First-principles data

ScNbO4 (space group C2/m), (110) surface, 7.4 Å film; DFT (r2SCAN); E_vac − E_CBM 3.2 eV
RbAgHgTe2 (space group C2/m), (100) surface, 20.6 Å film; mBEEF; E_vac − E_CBM 3.6 eV
Pb4SSe2Te (space group P4/mmm), (110) surface, 9.2 Å film; DFT (PBEsol); E_vac − E_CBM 3.9 eV
MgZn2N2 (magnesium zinc nitride) (space group P-3m1, trigonal), (11-20) facet, d_slab = 9.9 Å; r2SCAN+D3(BJ); E_vac − E_CBM 3.7 eV
indium monotelluride, ultrathin sheet; DFT (LDA); E_vac − E_CBM 4.4 eV
MgZn4S4Te (space group R3m, rhombohedral), (11-20) facet, d_slab = 7.9 Å; r2SCAN+rVV10+SOC; E_vac − E_CBM 3.3 eV
rhombohedral barium bismuthate, (11-20) facet, d_slab = 6.2 Å; hybrid DFT (HSE06); E_vac − E_CBM 3.8 eV
HgSnS (mercury tin sulfide) (space group P2_1/m, monoclinic), (010) facet, d_slab = 6.0 Å; DFT (r2SCAN) (remark: doubtful); E_vac − E_CBM 4.0 eV
Si5CGe4 (space group Cm, monoclinic), (010) facet, d_slab = 7.5 Å; hybrid DFT (HSE06) (remark: doubtful); E_vac − E_CBM 4.3 eV
LiBa2CuP2 (lithium barium copper phosphide) (space group P-6m2, hexagonal), (11-20) facet, d_slab = 8.6 Å; r2SCAN+D3(BJ); E_vac − E_CBM 1.8 eV
CdZnS2 (cadmium zinc sulfide) (space group P-4m2, tetragonal), (100) facet, d_slab = 9.8 Å; DFT (r2SCAN); E_vac − E_CBM 3.9 eV
CdSn2S3 (cadmium tin sulfide) (space group Imm2, orthorhombic), ultrathin sheet, 1L nanosheet; rVV10; E_vac − E_CBM 3.6 eV
phosphonium bromide (space group P4/nmm, tetragonal), ultrathin sheet, 1L nanosheet; rev-vdW-DF2; E_vac − E_CBM 2.3 eV
SrOsO3 (strontium osmium oxide) (space group C2/m, monoclinic), (001) facet, d_slab = 16.4 Å; r2SCAN+rVV10; E_vac − E_CBM 4.2 eV
NaMg2AlS4 (sodium magnesium aluminum sulfide) (space group I-42m, tetragonal), (100) facet, d_slab = 6.0 Å; hybrid DFT (HSE06); E_vac − E_CBM 3.4 eV
Cd3Zn2Te5 (cadmium zinc telluride) (space group Cm, monoclinic), (010) facet, d_slab = 8.9 Å; BEEF-vdW; E_vac − E_CBM 4.0 eV